Simulation summary

Task: estimate the TASK result for AsCa4S4Y in Immm.
Answer: calculated energy difference ΔEg between the smallest direct and fundamental band gaps in TASK 0.05 eV

Q: What does TASK give for S6Sb3Y in Pmn21?
A: The calculated energy difference ΔEg between the smallest direct and fundamental band gaps in TASK is 0.06 eV.

Task: estimate the TASK result for SrCaSe2 in R-3m.
Answer: calculated energy difference ΔEg between the smallest direct and fundamental band gaps in TASK 0.76 eV

Task: estimate the TASK result for ordered Ga0.8Al0.2As in I-4.
Answer: calculated energy difference ΔEg between the smallest direct and fundamental band gaps in TASK 0.00 eV

Q: What does TASK give for ordered AgZnGe0.5Si0.5Te3 in P21?
A: The calculated energy difference ΔEg between the smallest direct and fundamental band gaps in TASK is 0.03 eV.

Q: What does TASK give for AsCa2Se2Y in Immm?
A: The calculated energy difference ΔEg between the smallest direct and fundamental band gaps in TASK is 0.30 eV.

Task: estimate the TASK result for BN in P63/mmc.
Answer: calculated energy difference ΔEg between the smallest direct and fundamental band gaps in TASK 0.39 eV

Q: What does TASK give for ordered Si2P2Se0.5S0.5 in Cm?
A: The calculated energy difference ΔEg between the smallest direct and fundamental band gaps in TASK is 0.00 eV.

Q: What does TASK give for BaCdGeS4 in Ama2?
A: The calculated energy difference ΔEg between the smallest direct and fundamental band gaps in TASK is 0.00 eV.

Q: What does TASK give for rhombohedral BS?
A: The calculated energy difference ΔEg between the smallest direct and fundamental band gaps in TASK is 0.89 eV.

Task: estimate the TASK result for Be2Ga2O5 in Ima2.
Answer: calculated energy difference ΔEg between the smallest direct and fundamental band gaps in TASK 0.03 eV

Task: estimate the TASK result for Ge4La3N11Ti2 in P4.
Answer: calculated energy difference ΔEg between the smallest direct and fundamental band gaps in TASK 0.13 eV

Q: What does TASK give for Li4Al3NbO8 in R3m?
A: The calculated energy difference ΔEg between the smallest direct and fundamental band gaps in TASK is 0.00 eV.

Task: estimate the TASK result for hexagonal Al2BaO4 in P63.
Answer: calculated energy difference ΔEg between the smallest direct and fundamental band gaps in TASK 0.04 eV

Task: estimate the TASK result for BaGaMgNaS4 in I-4.
Answer: calculated energy difference ΔEg between the smallest direct and fundamental band gaps in TASK 0.32 eV

Q: What does TASK give for Al2TiO5 in Pnma?
A: The calculated energy difference ΔEg between the smallest direct and fundamental band gaps in TASK is 0.02 eV.

Task: estimate the TASK result for CdO3Ti in Pnma.
Answer: calculated energy difference ΔEg between the smallest direct and fundamental band gaps in TASK 0.00 eV

Task: estimate the TASK result for O4SnTi in Pbca.
Answer: calculated energy difference ΔEg between the smallest direct and fundamental band gaps in TASK 0.00 eV

Q: What does TASK give for BeCu2S4Si in I-4?
A: The calculated energy difference ΔEg between the smallest direct and fundamental band gaps in TASK is 0.00 eV.

Task: estimate the TASK result for ordered Na0.5Li0.5BC in P-3m1.
Answer: calculated energy difference ΔEg between the smallest direct and fundamental band gaps in TASK 0.63 eV

Task: estimate the TASK result for As2Be3Se2Si in Pmc21.
Answer: calculated energy difference ΔEg between the smallest direct and fundamental band gaps in TASK 0.02 eV

Task: estimate the TASK result for Li5NaS3Se3Zn3 in P31m.
Answer: calculated energy difference ΔEg between the smallest direct and fundamental band gaps in TASK 0.00 eV

Q: What does TASK give for ordered In0.25Ga0.25Al0.5S in I422?
A: The calculated energy difference ΔEg between the smallest direct and fundamental band gaps in TASK is 0.01 eV.

Task: estimate the TASK result for ordered AgTa0.5Nb0.5O3 in R3.
Answer: calculated energy difference ΔEg between the smallest direct and fundamental band gaps in TASK 0.07 eV

Q: What does TASK give for GeInSe3 in P-31m?
A: The calculated energy difference ΔEg between the smallest direct and fundamental band gaps in TASK is 0.46 eV.

Q: What does TASK give for HfO3Sn in R-3?
A: The calculated energy difference ΔEg between the smallest direct and fundamental band gaps in TASK is 0.82 eV.

Q: What does TASK give for Zn2SiO4 in Pc?
A: The calculated energy difference ΔEg between the smallest direct and fundamental band gaps in TASK is 0.00 eV.

Q: What does TASK give for B-Ta2O5 in C2/c?
A: The calculated energy difference ΔEg between the smallest direct and fundamental band gaps in TASK is 0.19 eV.

Q: What does TASK give for Al2As3GaSi4 in R3m?
A: The calculated energy difference ΔEg between the smallest direct and fundamental band gaps in TASK is 0.58 eV.

Task: estimate the TASK result for AsIn3Se3 in Cm.
Answer: calculated energy difference ΔEg between the smallest direct and fundamental band gaps in TASK 0.03 eV

Task: estimate the TASK result for Zr3WS8 in P312.
Answer: calculated energy difference ΔEg between the smallest direct and fundamental band gaps in TASK 0.40 eV

Q: What does TASK give for LiO4RhTi in Imma?
A: The calculated energy difference ΔEg between the smallest direct and fundamental band gaps in TASK is 0.08 eV.